- non-crystalline InGaZnO$_{4}$ formed by cooling at 3 kelvin per picosecond, In atom (bonded to 5 O; 3.90 Å from the defect) at an O vacancy holding two H (charge 0; as two H on metals; the missing O was bonded to 1 In, 1 Ga and 2 Zn; nearest metals Ga at 1.9 Å, Zn at 2.2 Å, In at 2.4 Å, Zn at 2.5 Å and Ga at 3.5 Å): r2SCAN (remark: not checked against measurements; a learned potential made the glass; with the core hole its sign may differ) initial-state ΔBE(In 1s) vs. the In mean in the defect-free film 0.28 eV, initial-state In 1s core-level binding energy shift relative to the same atom in the defect-free structure -0.28 eV